First-principles data

When La3Ru2 [R-3c] is calculated with SCAN+rVV10, the DOS within ~0.4 eV of EF is 0.601 states/eV per atom. When neutral P_S (site 2 of 3) in a sheet of AgP2VS6 (cell size N_atoms = 20) is calculated with r²SCAN (remark: not the ground state), the DOS within ~0.4 eV of EF is 0.230 states/eV per atom, the spin polarization P close to the Fermi level is 35.92 %, the total spin moment per cell is 3.07 Bohr magnetons and the max. atomic spin moment ms is 1.857 Bohr magnetons. When cubic MnNi3Se4 [P-43m, #215] is calculated with GAM (remark: doubtful: the average over energy may be far from the value at the Fermi level itself, and can even change the other way), the DOS within ~0.4 eV of EF is 0.738 states/eV per atom. When monoclinic Hf2TaSe3Te3 [Cm, #8] is calculated with rVV10, the DOS within ~0.4 eV of EF is 0.423 states/eV per atom. We ran r²SCAN+rVV10 on Zn_Pt in tetragonal FePtCu2 [I-4m2, #119] (1 out of 8) and found that its DOS within ~0.4 eV of EF is 0.560 states/eV per atom, its spin polarization P close to the Fermi level is -53.75 %, its total spin moment per cell is 28.11 Bohr magnetons and its max. atomic spin moment ms is 3.333 Bohr magnetons. When Si_Ga (8-fold site) in tetragonal BaGa3Al4 [P4/mmm, #123] (1 out of 24) is calculated with r²SCAN, the DOS within ~0.4 eV of EF is 0.207 states/eV per atom. We ran v2-sregTM on a neutral Ta vacancy in TaPt2S3Se3 [P3m1] (36-atom cell) and found that its DOS within ~0.4 eV of EF is 0.257 states/eV per atom. We ran r²SCAN on Li substituting for Au in La3Au2Ag3 [P31m] (1 in 6) and found that its DOS within ~0.4 eV of EF is 0.768 states/eV per atom.